Simulation summary

B₂MnO₆Sr (space group #148), neutral O vacancy, cell size N_atoms = 40 by hybrid DFT (HSE06) -> calculated widest band gap in the vicinity of the Fermi level 2.844 eV, calculated ε(lowest unoccupied) − ε(highest occupied) 2.844 eV, net μ_spin per cell 14 μB, largest local magnetic moment (spin contribution) 3.483 μB
Ti (titanium) (space group #191), (101̄1) surface plane, 15.9 Å thick layer by SG4 -> work function 3.92 eV [experiment: Ti (P63/mmc): work function 4.1 eV (polycrystal, preferred literature value)]